LiRhS₂(101̄0) in P3̄m1, #164, 12.4 Å film by r2SCAN -> conduction band minimum below the vacuum level 5.1 eV
Ge₂ZrF₈ in C2/m, #12, atomically thin sheet, 2 layers by vdW-DF2 -> conduction band minimum below the vacuum level 3.0 eV
BaNbRhO₆(112̄0) in P312, #149, 10.5 Å film by LDA -> conduction band minimum below the vacuum level 5.9 eV
MgS(001) in P4₂/mnm, #136, 10.2 Å film by HSE12 -> conduction band minimum below the vacuum level 2.5 eV
Cd2HgTe3, (100) film, about 14 Å thick ({11-20} on the underlying hexagonal axes) by r2SCAN -> conduction band minimum below the vacuum level 4.0 eV
Rb₂MnI₆(111) in Fm3̄m, #225, 12.8 Å film by HSE06 -> conduction band minimum below the vacuum level 5.9 eV
Ga₂AlP₃(010) in Cc, #9, 11.6 Å film by LDA -> conduction band minimum below the vacuum level 4.4 eV
BaCoTe₂O₈(100) in C2/m, #12, 8.5 Å film by r2SCAN -> conduction band minimum below the vacuum level 5.0 eV
FeBi₂F₈(100) in C2/m, #12, 9.3 Å film by HISS -> conduction band minimum below the vacuum level 2.5 eV
AsSeCl, neutral As-on-Se antisite in a sheet, 36-atom cell by HSE06 (remark: doubtful) -> conduction band minimum below the vacuum level 5.7 eV
Si₃Ge₂Sn(010) in Cm, #8, 8.0 Å film, hydrogen-capped by sX-LDA -> conduction band minimum below the vacuum level 3.5 eV
Ca2ZrSnS6 in P21/c, (010) surface, 7.0 Å film by r2SCAN -> conduction band minimum below the vacuum level 4.6 eV
ZrGeO₄(110) in I4₁/amd, #141, 11.9 Å film by HSE06 -> conduction band minimum below the vacuum level 3.4 eV
GaAl2P2Sb in Cm, (010) surface, 6.0 Å film by optB86b-vdW -> conduction band minimum below the vacuum level 5.1 eV
Li₂ZnSiS₄(100) in I4̄, #82, 8.3 Å film by r2SCAN+D4 -> conduction band minimum below the vacuum level 3.0 eV
Ca2MnI6 in R-3, sheet, 1 layer by BEEF-vdW -> conduction band minimum below the vacuum level 4.2 eV